Calculated properties

1. freestanding (101)-oriented monoclinic ZrO2 (P21/c) thin film with a thickness of 5 cation layers, bare: HSE06 on r2SCAN+rVV10 geometries (remark: this method missed its lab check; the k-mesh can miss a band edge) E_vac − E_VBM(bulk) averaged over both surfaces 7.13 eV
2. a free-standing (111) film of 5 cation layers cut from monoclinic (P21/c) HfO2, with 3 H2O taken up on each face per 49 Å² cell: one-shot HSE06 on r2SCAN+rVV10 orbitals and geometries (remark: not checked against measurements; sensitive to the arrangement of H; the k-mesh can miss a band edge) two-surface average ionization energy (IE) 7.43 eV, electron affinity referenced to the mean vacuum level of the two surfaces 1.50 eV, calculated bandgap energy (counting any surface states) 5.92 eV
3. unsupported (001) nanosheet comprising 6 cationic layers of orthorhombic Pca21-Hf0.5Zr0.5O2, polar axis c, Hf and Zr in alternate planes, at -1.5% biaxial strain, bare, faces named by its polarization as cut: HSE06 on r2SCAN+rVV10 geometries (remark: not checked against measurements; the film left that phase as it relaxed, and what it became depends on the search; the k-mesh can miss a band edge) ionization energy at the positive polar face 8.19 eV, ionization energy of the negative polar surface 8.19 eV, electron affinity of the positive polar surface 2.88 eV, P− surface electron affinity 2.89 eV, calculated bandgap energy (counting any surface states) 5.31 eV